First-principles data

Formula	Space group	Case	Theory	Cleavage energy Ecl [J/m²]
trigonal ZrP₂O₆F₂	#164	nanosheet, 3 ML	HSE06+D3	0.2
monoclinic TaPt₂S₂Se₄	#8	nanosheet, thickness 1 layer	rVV10	0.5
monoclinic Bi₂STeI₂	#6	nanosheet, thickness 1 layer	HSE06+D3	0.2
monoclinic ordered SnS₁.₅Se₀.₅	#8	nanosheet, 2 ML	r2SCAN+D3(BJ)	0.3
trigonal Lu₂CAt₂	#164	nanosheet, thickness 1 layer	rVV10	0.4
monoclinic Mo₃S₂Se₃Te	#8	nanosheet, thickness 1 layer	r2SCAN+D3(BJ)-ATM+SOC	0.3
triclinic ordered ReS₀.₅Se₁.₅	#2	nanosheet, 3 ML	r2SCAN+D3(BJ)	0.4
orthorhombic NbWSSe₃	#31	nanosheet, 3 ML	rVV10	0.5